At the one-shot HSE06 on r2SCAN+rVV10 orbitals and geometries level, a freestanding ZrO2 membrane with (010) faces and 6 cation layers, derived from the polar oIII polymorph (Pca2_1) (Y-doped in the outermost cation plane, 2 Zr replaced and 1 O removed per 2×1 cell of 54 Å², no adsorbates, polar axis c) (remark: the same calculation in r2SCAN+rVV10 missed its lab check; the doped film is only metastable with the dopants in the middle; includes a rearrangement of a face with the dopants in the middle) shows an E_seg (vs. film center, negative = favorable) of 0.252 eV per Y.
According to r2SCAN+rVV10, a free-standing (100) film of 6 cation layers cut from polar orthorhombic (Pca21) HfO2 (polar axis c, 1×2 cell, bare, doped with 1 Y for Hf and 1 interstitial H per 51 Å² cell, dopants in the second cation layer) (remark: this method missed its lab check; includes a move of the H to the surface; the doped film is only metastable with the dopants in the middle) has an E_seg (vs. film center, negative = favorable) of -1.066 eV per Y.
According to LDA on r2SCAN+rVV10 geometries, a freestanding Hf0.5Zr0.5O2 membrane with (001) faces and 6 cation layers, derived from the monoclinic P21/c polymorph (Hf and Zr in alternate planes, 2×1 cell, bare, doped with 1 Y for Hf and 1 interstitial H per 53 Å² cell, dopants in the second cation layer at the face with the lower vacuum level before doping) (remark: the same calculation in r2SCAN+rVV10 missed its lab check; includes a move of the H to the surface) has an E_seg (vs. film center, negative = favorable) of -0.807 eV per Y.